Calculated properties

r2SCAN run on AgBiCl4 (P2/c), point defect Va_Bi⁰, Bi-rich finished: formation energy = 4.93 eV
LDA run on La2Cu2Ag (Cmmm), neutral Cu vacancy, Cu-rich finished: formation energy = 0.73 eV
HSE06 run on Cd3ZnSe4 (P-43m), neutral Se vacancy, Se-rich finished: formation energy = 2.96 eV
r2SCAN run on wolframite-type scandium niobate (P2/c), point defect Va_Nb⁰, Nb-rich finished: formation energy = 15.09 eV
r2SCAN run on Sr2Zr7O16 (R-3), point defect Va_O⁰, O-rich finished: formation energy = 6.12 eV
r2SCAN run on ErPd3Zn2 (P63/mmc), point defect Va_Zn⁰, Zn-rich finished: formation energy = 1.49 eV
r²SCAN+rVV10 run on In3AsSe3 (Cm), point defect Va_Se⁰, Se-rich finished: formation energy = 1.22 eV
r2SCAN run on KLaTiO4 (P4/nmm), point defect Va_O⁰, O-rich finished: formation energy = 5.92 eV
PBEsol run on Ti7TaN8 (Fm-3m), point defect Va_N⁰, N-rich finished: formation energy = 2.65 eV
r2SCAN run on forsterite (Mg2SiO4) (Pnma), neutral O vacancy, O-rich finished: formation energy = 6.42 eV
r2SCAN run on CaRhSn2 (Cmcm), point defect Va_Sn⁰, Sn-rich finished: formation energy = 1.62 eV
r²SCAN+rVV10 run on hafnium triselenide (P21/m), point defect Va_Hf⁰, Hf-rich finished: formation energy = 6.23 eV